Computed values

We ran r2SCAN+SOC on a neutral missing sulfur atom in PdGeS (Pca2_1, orthorhombic) (24 atoms/cell) and found that its calculated gap between filled and empty levels is 0.000 eV.
When PdGe3P2 (P1, triclinic) is calculated with PET-MAD-S 1.6 (machine-learned potential), the elastic Debye temperature is 372.4 K.
We ran HSE06 hybrid DFT on a (100)-oriented surface of Zr3W3N4 (C2, monoclinic) (11.8 Å slab) (remark: doubtful: it includes the strain energy of another functional's geometry) and found that its surface energy is 2.08 J/m2.
When the (010) surface of Sc5ZrP6 (C2/m) (5.6 Å film) is calculated with vdW-DF-cx (remark: doubtful: it includes the strain energy of another functional's geometry), the surface energy is 1.93 J/m2.
When a (11-20)-oriented surface of SrCaCu2P2 (P-3m1, trigonal) (4.0 Å slab) is calculated with r2SCAN meta-GGA, the electron affinity is 2.42 eV.
When Ca3PdIn3Ge2 (P-62m, hexagonal) is calculated with PET-OMat-S (machine-learned potential), the formation energy is -0.61 eV/atom.
We ran r2SCAN meta-GGA on a (11-20)-oriented surface of CaLaPd2As2 (P-3m1, trigonal) (8.6 Å slab) and found that its surface energy is 1.22 J/m2.
When a (111)-oriented surface of RhIn2 (Fm-3m, cubic) (14.5 Å slab) is calculated with LDA+SOC (remark: doubtful: it includes the strain energy of another functional's geometry), the surface energy is 1.01 J/m2.